Calculated properties

cubic rubidium magnesium fluoride; an estimate of Eu²⁺'s light (r2SCAN+U ΔSCF and a learned potential's force constants, scaled to measurement); predicted 5d → 4f emission energy E$_{em}$ of Eu²⁺: 3.74 eV